Computed values

crystal & space group & case & theory & remark & result \\
\hline
rhombohedral NiBrI & R3m & - & rev-vdW-DF2 & - & average volume per atom 25 Å³/atom \\
trigonal ReTi3S5Se3 & P3m1 & at the lattice parameters of Mo3ReS5Se3 & r2SCAN+D3(BJ)-ATM & - & magnetic moment per atom 0.0 μB/atom \\
rhombohedral ordered ZnSe0.5Te0.5 & R3m & +1% [0001] uniaxial strain & r²SCAN & - & average volume per atom 26 Å³/atom \\
rhombohedral BiSr6Na2SbO12 & R-3 & - & WC & doubtful: it includes the strain energy of another functional's geometry & formation enthalpy -2.3 eV/atom \\